First-principles data

Formula  Case  Method  Remark  Result
wurtzite aluminum nitride  O_N center, charge +1, no free-carrier scattering, 1e20 defects/cm³  PBEsol (partly with r2SCAN force constants) + T-matrix and Boltzmann transport  the same calculation in r2SCAN missed its lab check on dopants that give free carriers; the defect's scattering is probably a little low  average inverse relaxation time for phonon-defect scattering at 2 THz (force-constant change ΔK only) 0.033 ns⁻¹; average inverse relaxation time for phonon-defect scattering at 3 THz (force-constant change ΔK only) 0.20 ns⁻¹; average inverse relaxation time for phonon-defect scattering at 4 THz (force-constant change ΔK only) 0.67 ns⁻¹; average inverse relaxation time for phonon-defect scattering at 6 THz (force-constant change ΔK only) 4.9 ns⁻¹; average inverse relaxation time for phonon-defect scattering at 8 THz (force-constant change ΔK only) 22 ns⁻¹; average inverse relaxation time for phonon-defect scattering at 12 THz (force-constant change ΔK only) 21 ns⁻¹
bixbyite indium oxide  Ga_In center, S6-symmetric In site, neutral, 1e20 defects/cm³  HSE06 (partly with r2SCAN force constants) + T-matrix and Boltzmann transport  the same calculation in r2SCAN missed its lab check  average inverse relaxation time for phonon-defect scattering at 0.5 THz (force-constant change ΔK only) 0.0020 ns⁻¹; average inverse relaxation time for phonon-defect scattering at 1 THz (force-constant change ΔK only) 0.033 ns⁻¹; average inverse relaxation time for phonon-defect scattering at 1.5 THz (force-constant change ΔK only) 0.19 ns⁻¹; average inverse relaxation time for phonon-defect scattering at 2 THz (force-constant change ΔK only) 0.71 ns⁻¹; average inverse relaxation time for phonon-defect scattering at 3 THz (force-constant change ΔK only) 6.8 ns⁻¹; average inverse relaxation time for phonon-defect scattering at 4 THz (force-constant change ΔK only) 12 ns⁻¹